Calculations on Cmcm CaAg(001) on Im-3m Fe(110), fit 2 with r2SCAN+rVV10 yield a work of separation of 2.41 J m-2, a minimum distance across the interface d_min of 2.63 Å and a Φ(film) − Φ(substrate) of -1.86 eV.

Calculations on cubic SrTiO₃(100)/orthorhombic RuP₂(101) with r2SCAN+rVV10 yield a work of separation of 1.42 J m-2, a minimum distance across the interface d_min of 1.67 Å and an interface dipole potential of -0.798 eV.

Calculations on monolayer MoSSe (Se side down) on NbSe2 with r2SCAN+rVV10 with HSE06 band edges (remark: this method failed a lab check: a barrier's change between two contacts, against spectra) yield a φ_Bn of 1.73 eV and a φ_Bp of 0.213 eV.

Calculations on indium aluminum telluride (InAlTe₃) in No. 9 with DFT-HSE06 yield a calculated energy band gap of 1.61 eV.